## IrYB in P2_13, cubic
PBE results
computed E_g: 0.00 eV

## InKTe in P6_3/mmc, hexagonal, start: r²SCAN
GW (G₀W₀@r²SCAN) results
computed E_g: 1.28 eV